Computed values

* a-InGaZnO (In:Ga:Zn = 1:3:6), Zn atom (bonded to 4 O; 2.29 Å from the defect) at an O vacancy holding one H (charge -1; as H on metal; the missing O was bonded to 1 Ga and 3 Zn; nearest metals Zn at 1.4 Å, Zn at 1.4 Å, Zn at 1.6 Å, Zn at 3.4 Å and Zn at 3.4 Å): r2SCAN meta-GGA (remark: not checked against measurements; a learned potential made the glass; metals trap two of the electrons, and in HSE06 such forms are almost never as stable as charge +1; without the cell's charged background, about 0.2 eV higher per unit of positive charge; with the core hole its sign may differ) Zn 1s binding energy shift without final-state effects, relative to the Zn average in the defect-free film -0.32 eV, defect-induced initial-state shift in the Zn 1s binding energy of the same atom -0.46 eV
* Magnéli phase tetratitanium heptoxide: r²SCAN+rVV10//rev-vdW-DF2 (remark: not checked against measurements; open d shells are described poorly without a U) E_form -3.3 eV atom⁻¹ [experiment: formation enthalpy -3389.6 kJ/mol (298 K)]
* polar orthorhombic HfO₂ (space group Pca2_1) with 3.12% of the cations replaced by Ba and 6.25% by Nb, cell and ions relaxed to zero stress, single Hf₂₉Nb₂BaO₆₄ SQS cell: HSE06 hybrid DFT average clamped static dielectric constant 23.4, long-axis (a) static dielectric constant, strain-clamped 20.4, static dielectric constant along b at fixed strain 26.1, static k value along the polar c axis at fixed strain 23.8
* 4H-silicon carbide, Coᵢ, total magnetic moment 1 μB for q = 0 and 0 μB for q = -1: r2SCAN meta-GGA (remark: one charge is never the lowest (negative U)) ΔQ (0/-1) 0.81 amu^½ Å, max. atomic displacement, 0/-1 0.06 angstrom
* amorphous In-Ga-Zn oxide (In:Ga:Zn = 1:3:2), O atom (bonded to 2 Ga and 1 Zn; 2.07 Å from the defect) at interstitial H (charge +1; as a hydroxyl; nearest metals Ga at 2.3 Å, Zn at 2.4 Å, Zn at 2.7 Å, Zn at 2.7 Å and Ga at 3.2 Å): r2SCAN meta-GGA (remark: not checked against measurements; a learned potential made the glass; without the cell's charged background, about 0.2 eV higher per unit of positive charge; with the core hole its sign may differ) O 1s binding energy shift without final-state effects, relative to the O average in the defect-free film 0.48 eV, defect-induced initial-state shift in the O 1s binding energy of the same atom 0.21 eV
* orthorhombic HfO2(100) on amorphous SiO2, Hf atom (bonded to 8 O at 2.07 to 2.44 Å; 1.1 Å into the orthorhombic HfO2 from the interface) in a stack: PBEsol ΔSCF on HSE06 geometries (remark: atoms' shifts narrowly missed their lab check; one small model of the interface; the frozen core made Hf's shifts 21% too large in test molecules) Hf 4f core-electron binding-energy shift ΔEb against the site-averaged value inside orthorhombic HfO₂ 0.39 eV, initial-state part of the Hf 4f shift (relative to the mean line inside the orthorhombic HfO2) 0.31 eV, final-state (screening) part of the Hf 4f shift (relative to the mean line inside the orthorhombic HfO2) 0.08 eV
* the reaction SiCH3* → CH3* + Si* on Mo(110) precovered with 12.5 C per nm², 1.12 nm² cell: r²SCAN+rVV10//rev-vdW-DF2 (remark: the same calculation in rev-vdW-DF2 missed its lab check on clean surfaces' barriers; the surface itself rearranges; the layer rearranges into a lower form than its reference; an adsorbed state may be short-lived; the layer has a lower arrangement that the search missed; the barrier may be too high, as the path starts above the reactants' lowest state; counts from the reactant's rearranged layer; the top may be too high, as its layer is in a higher form than the reactant's; may include a further rebuilding of the surface; the barrier may be too low, as DFT didn't follow the whole path) Ea,rev (from separately adsorbed products) 2.38 eV
* Os (space group P63/mmc), free-standing 0.96 nm diameter [2-1-10] nanowire, 14 atoms per repeat: r2SCAN meta-GGA (remark: this method missed its lab check on elements' work functions; magnetic here, unlike the bulk, perhaps spuriously) Φ 4.97 eV
* polar o-HfO₂ with 3.12% of the cations replaced by Co and 1.56% of the O sites left vacant as compensation, zero stress, single Hf₃₁CoO₆₃ SQS, homogeneous polarization switching via Pbcm, O ions crossing the cation planes: r2SCAN meta-GGA (remark: not checked against measurements) ferroelectric switching energy barrier 171.1 meV per formula unit, end-point energy difference of the switching path (final minus initial) at fixed dopant arrangement 0.0 meV per formula unit, Psp (half the switching charge along c) 68.0 μC/cm²
* clean W(110) surface, (cyclopentadienyl)tris(dimethylamido)hafnium adsorbed on a full inhibitor layer of trimethylamine (bound by NMe3 → C3H8N* + ½ H2; 3.4 per nm²), cell footprint 1.48 nm²: transition-state theory on optB88-vdW//r²SCAN+rVV10 (remark: not checked against measurements; with estimated vibrations) activation energy of non-dissociative desorption at 250 °C (Arrhenius) 0.76 eV, decadic logarithm of the molecular desorption rate constant in s⁻¹ at 150 °C 10.0, decadic logarithm of the molecular desorption rate constant in s⁻¹ at 250 °C 11.8, decadic logarithm of the molecular desorption rate constant in s⁻¹ at 350 °C 12.9
* CH₃CC* ⟶ CH₂CC* + H* at the Si-terminated (011) facet of PtSi (lattice constants b < a < c): rev-vdW-DF2 C-H separation at the saddle point for the dissociating bond 1.83 angstrom, imaginary frequency of the transition state (magnitude, rigid slab) 369 1/cm, q_ads(TS), net Bader charge -1.23 e, ZPE correction to the forward barrier -0.18 eV
* clean Si(001)-2×1 with −3.0% in-plane biaxial strain, reaction Si2H6(g) → Si2H5* + H* (dissociative adsorption) at the two atoms of one dimer (bare Si and bare Si), cell cross-section 2.22 nm² parallel to the surface: rev-vdW-DF2//r²SCAN+rVV10 (remark: r2SCAN+rVV10 missed its lab check on barriers) energy barrier measured from the adsorbed state 0.28 eV, apparent activation energy (TS relative to the separated reactants) -0.32 eV, activation energy for the back reaction 1.97 eV, overall activation energy, largest rise from any state to a later one 0.28 eV